DFT results

[DFT-r2SCAN] Co4AuSe8 (F-43m): CIE L* = 72, redness (a*) = -3, CIE b* = 0.00, CIE 1976 a,b chroma = 3
[DFT-r2SCAN] BaHf2CuP4 (Cmcm): CIE L* = 73, redness (a*) = -1, CIE b* = 0.00, CIE 1976 a,b chroma = 1
[DFT-r2SCAN] Ta2Ru3Ga (P4/mmm): CIE L* = 77, redness (a*) = -1, CIE b* = -1, CIE 1976 a,b chroma = 2
[DFT-r2SCAN] Mg15Ga (P-6m2): CIE L* = 96, redness (a*) = 0.00, CIE b* = 0.00, CIE 1976 a,b chroma = 0.00